aluminium nitride, Al-site Ca complexed with Al-site Li (Ca_Al–Li_Al), charge -2, spin 1/2, about Cs symmetry, nucleus: Al with 4 N at 1.88 to 1.91 Å, 3.21 Å from the atom with the most spin
functional: DFT-HSE06
²⁷Al CQ: 2.49 MHz
electric field gradient asymmetry parameter: 0.80
spin density integrated over the atom's Voronoi cell: -0.001 electrons